Computed values

compound & symmetry & system & theory & remark & ¹⁷O isotropic hyperfine coupling constant [MHz] & anisotropic ¹⁷O hyperfine coupling constant b (A∥ = a + 2b) [MHz] & electric quadrupole interaction constant eQV_zz/h of O-17 [MHz] & η$_{EFG}$ & spin density integrated over the atom's Voronoi cell [electrons] & p-orbital spin population in the atom's PAW sphere [electrons] \\
\hline
HfO$_2$ & Pca2$_1$ & strontium substituting for hafnium neighboring tantalum substituting for hafnium, charge 0, spin 1/2, about C1 symmetry, nucleus: O with 3 Hf at 2.03 to 2.14 Å, 4.55 Å from the atom with the most spin & DFT-HSE06 & this charge is never the stable one; the electron may be partly the host's own & -2.56 & -2.74 & 1.67 & 0.49 & 0.015 & 0.013 \\